Computed values

| crystal | symmetry | theory | energy of mixing from GaGeTe and GaSiTe in the R-3m structure [meV/atom] |
|---|---|---|---|
| Ga4Si3GeTe4 | Cm | vdW-DF | 3.466 |